DFT results

formula & symmetry & theory & result \\
\hline
LiAgGa₂Te₄ & I4̄, tetragonal & MACE-MPA-0 (machine-learned potential) & G_Hill 13.11 GPa; polycrystalline Young's modulus (Hill) 34.29 GPa; C11 39.43 GPa; C12 22.97 GPa; C13 25.46 GPa; C33 41.90 GPa \\
TiPSe & Immm, orthorhombic & PET-OMat-S (machine-learned potential) & G_Hill 65.73 GPa; polycrystalline Young's modulus (Hill) 162.2 GPa; VRH Poisson's ratio 0.233; polycrystalline P-wave velocity 6.034 km s⁻¹; transverse sound velocity v_t of the polycrystalline aggregate 3.558 km s⁻¹; θ_D^el 458.1 K \\